Computed values

HSE06 run on Pb2ZrTiO6 in Pmm2 finished: computed band-gap energy = 3.57 eV
HSE03 run on CuSbZr2O6 in P4/mmm finished: computed band-gap energy = 1.52 eV
revPBE+U run on Mg3ZnO4 in P4/mmm finished: computed band-gap energy = 3.35 eV
r2SCAN run on Sc2Ge2Te5 in P-3m1, -1.6% biaxial strain in the (10-10) plane finished: computed band-gap energy = 0.58 eV
PW91 run on Fe6CoPt in P4/mmm, +1.6% biaxial strain in the (100) plane, other dimensions held finished: computed band-gap energy = 0.00 eV
PBE+D3(BJ) run on HfNbSn2Se8 in Cm finished: computed band-gap energy = 0.00 eV
PBE run on SnPbGa2P2As2 in Cm finished: computed band-gap energy = 0.00 eV
LDA run on KLiTa2O6 in R3 finished: computed band-gap energy = 2.77 eV